Simulation summary

Crystal & Space group & System & Method & Remark & Result & lab value \\
\hline
Sn$_{2}$VTi$_{2}$S$_{10}$ & C2/m, monoclinic & 2D form, 2-layer-thick film & HSE06+D3(BJ) & doubtful: this k-mesh is coarse for a metal & EA 5.94 eV & - \\
Cd$_{4}$Se$_{3}$Te & P-4m2, tetragonal & - & DFT (r2SCAN) & - & cell parameter a 4.423 Å; cell length c 12.41 Å & - \\
AuMnLa$_{2}$N & P4/mmm, tetragonal & neutral N vacancy (VN), relative to the pure elements, supercell of 30 atoms & DFT-PBEsol & - & defect formation enthalpy ΔH$_{f}$ 4.18 eV & - \\
CaCr2O6 & C2/m & - & DFT (r2SCAN) & doubtful & directional harmonic mean hole mass ⟨1/m$_{h}$*⟩⁻¹ 1.480 mₑ & - \\
VAgCs$_{2}$S$_{4}$(010) surface & Fddd, orthorhombic & 7.0 Å slab & hybrid DFT (HSE06) & - & IP 4.90 eV & - \\
Ir2Co & C2/m & Mn substituting for Co, 25% Mn & r²SCAN-L & - & DOS near E$_{F}$ (about ±0.4 eV) 1.128 states/eV per atom; spin polarization P close to the Fermi level 5.77 %; net spin magnetic moment per cell 7.6 Bohr magnetons; max. atomic spin moment m$_{s}$ 2.749 Bohr magnetons & - \\
Ni$_{9}$Fe$_{2}$As & P4/mmm, tetragonal & - & DFT (r2SCAN) & - & DOS near E$_{F}$ (about ±0.4 eV) 0.654 states/eV per atom; spin polarization P close to the Fermi level -49.36 %; max. atomic spin moment m$_{s}$ 3.245 Bohr magnetons & - \\
indium(III) nitride & F-43m, cubic & - & DFT (LDA) & - & ΔH$_{f}$ -0.17 eV atom⁻¹ & InN (P63mc): formation enthalpy -4.8 kcal/mol (298 K) \\